| Crystal | Space group | System | Method | Result | measured |
|---|---|---|---|---|---|
| Fr5CuO2Te | P4/mmm | biaxially strained by -3% in the (110) plane | DFT-r2SCAN | E_strained − E_unstrained 7.477 meV per atom; average in-plane stress (σ_xx + σ_yy)/2 (tensile > 0) -1.049 GPa | - |
| Ga4AlN4As | Imm2 | - | r2SCAN+SOC | near-Fermi-level density of states (DOS, window half-width ≈ 0.2 eV) 0.065 states/eV per atom | - |
| hexagonal delafossite ScCuO2 | - | [0001]–[11-20] shear strain: +1.12% | sX-LDA | theoretical energy gap 4.2 eV | unstrained ScCuO2 (phase not stated): optical gap 3.3 eV |
| HfSn3Zr4N2 | Fmmm | - | r2SCAN+SOC | volume per atom 19 Å3/atom | - |
| TiPtHg | P4/nmm | - | DFT-r2SCAN | volume per atom 18 Å3/atom | - |
| Ti4NbV3Si4 | I-42m | - | DFT-PBEsol | formation energy -0.7 eV/atom | - |
| AlInS2Se | Cc | - | DFT-r2SCAN | max. Γ phonon freq. (computed cell) 457.2 1/cm; mixing energy relative to In2S2Se and Al2S2Se in the I41md structure -3.688 meV per atom | - |
| Hf4ZrS9Te | P3m1 | - | HSE03 | near-Fermi-level density of states (DOS, window half-width ≈ 0.4 eV) 0.162 states/eV per atom | - |